First-principles data

the gas-phase dissociative ionization e⁻ + Hf(SMe)4 → Hf(SMe)3 + SMe⁺ (rearranged) + 2 e⁻ was studied in B2GP-PLYP-D3(BJ)//ωB97X-D3(BJ) (remark: not checked against measurements), where its reaction threshold energy from thermochemistry at 0 K equals 12.04 eV. Within r2SCAN+rVV10 on rev-vdW-DF2 geometries, an ordered monolayer of the amine C4H11N (R-NH2 → RNH2*, R = butyl) on bare tetragonal SrTiO3(001), SrO-ended (Γ = 4.95 molecules nm⁻², 3/cell) (remark: this kind of calculation missed its lab check; such changes were mostly too negative) is found to have a change in work function after coating, taken as the vacuum-level step with band bending neglected of -0.23 eV. Interstitial Si in diamond cubic silicon (overall spin moment 1 μB when the defect charge is +1, 0 μB when it is 0, metastable arrangement when it is 0) was studied in DD-r2SCAN (remark: one charge is never the lowest (negative U); such values missed their lab check), where its vertical emission energy for radiative electron capture at charge state +1 equals 0.25 eV, its E_abs for electron photoemission to the conduction band from q = 0 (vertical) equals 0.88 eV, its E_em^vert (h⁺ capture, initial q = 0) equals 0.27 eV and its E_opt (vertical), hole photoionization to the valence band from charge +1 equals 0.90 eV. Si on Hf's site next to a vacancy of Hf in HfSiO4 (space group I41/amd) (in its lowest form at each charge) was studied in DD-r2SCAN (remark: not checked against measurements), where its defect relaxation volume in charge state -1 at E_F = E_VBM equals 5.6 Å³ and its relaxation volume (charge state -1, electron reservoir at the CBM) equals 1.7 Å³. An N atom (bonded to H, N and C; donating an H bond to O) of intact adsorbed benzotriazole on bare anatase TiO2(101) (coverage 0.86 per nm²) was studied in PBEsol ΔSCF on r2SCAN+rVV10 geometries (remark: its lab check passed, but had no case like this), where its E_B(N 1s) (adsorbate-free surface E_vac = 0, calibrated to one experimental line) equals 406.24 eV. Os incorporated on the Ni sublattice in trinickel silicide (space group #221) (chemical potentials bounded by the elemental phases or spontaneous vacancy formation, competing compounds not considered) was studied in optB86b-vdW on r2SCAN geometries (remark: not checked against measurements), where its dissolution energy of Os from bulk Os (Ni-rich) equals 1.32 eV and its dissolution energy of Os from bulk Os (Si-rich) equals 0.71 eV. Within rev-vdW-DF2, the reaction CH2* → CH* + H* on Al/Cu-terminated θ-CuAl2(101) (remark: not checked against measurements) is found to have a reaction energy E_rxn, non-interacting separate adsorbates of 0.31 eV. the gas-phase protolysis MoCp2Cl2 + N2H4 → Mo(NH2NH)CpCl2 + CpH was studied in PBE0-D3(BJ)//ωB97X-D3(BJ) (remark: the same calculation in ωB97M-V missed its lab check on activation energies; a far lower saddle may exist), where its enthalpy of the transition state at 298 K relative to the separated reactants for step 1 of 2 on the triplet pathway equals 72.9 kJ mol⁻¹.